1. rhombohedral perovskite LaAlO3, interstitial Cr (Cr_{i}) diffusion, path: the lowest for long-range travel, charge +2: DFT (r2SCAN) (remark: rough, as the host's stress is far from linear; a rival form or path lies close; the supercell may bias an open shell's anisotropy; not checked against measurements) strain derivative of the migration barrier for biaxial strain in the (001) plane (tensile positive) -271 meV/%, lower limit over orientations of the slope of hopping barrier versus tensile strain, uniaxial loading along [100] -368 meV/%, maximum strain derivative of the migration barrier over orientations, uniaxial stress along [100] (tensile strain positive) 93 meV/%
2. ZrSiO4 (No. 141), interstitial Fe (Fe_{i}) diffusion, path: the lowest for long-range travel along one line, charge +3: hybrid DFT (HSE06) (remark: the supercell may bias an open shell's anisotropy; not checked against measurements) strain derivative of the migration barrier for biaxial strain in the (001) plane (tensile positive) -54 meV/%, dE_m/dε (uniaxial stress ∥ [100], tensile ε > 0) -26 meV/%
3. HfSiO4 (I41/amd), Ag migration by the interstitial mechanism, path: the lowest for long-range travel along one line, charge 0: hybrid DFT (HSE06) (remark: a rival form or path lies close; the supercell may bias an open shell's anisotropy; not checked against measurements) strain derivative of the migration barrier for biaxial strain in the (001) plane (tensile positive) 26 meV/%, dE_m/dε (uniaxial stress ∥ [100], tensile ε > 0) 12 meV/%
4. θ-Al2O3 (C2/m), Ta migration by the interstitial mechanism, path: the lowest for long-range travel along one line, charge +2: DFT (r2SCAN) (remark: a rival form or path lies close; the supercell may bias an open shell's anisotropy; not checked against measurements) strain derivative of the migration barrier for biaxial strain in the (001) plane (tensile positive) 9 meV/%, dE_m/dε (uniaxial stress ∥ [100], tensile ε > 0) -54 meV/%
5. wurtzite GaN, interstitial Fe (Fe_{i}) diffusion, path: the lowest for long-range travel within one plane, charge +1: DFT (r2SCAN) (remark: a rival form or path lies close; the supercell may bias an open shell's anisotropy; not checked against measurements) strain derivative of the migration barrier for biaxial strain in the (001) plane (tensile positive) -4 meV/%, lower limit over orientations of the slope of hopping barrier versus tensile strain, uniaxial loading along [100] -31 meV/%, maximum strain derivative of the migration barrier over orientations, uniaxial stress along [100] (tensile strain positive) 46 meV/%